TaN(001)/amorphous Al₂O₃/TaN(001), model's only Ta atom bonded to five N in the electrode in a stack
functional: PBEsol on r2SCAN geometries
remark: atoms' shifts narrowly missed their lab check; one small model of the interface; the stack has a lower, rebuilt form
Ta 4f binding-energy shift in the initial-state approximation with respect to the mean peak position in the electrode interior: -0.47 eV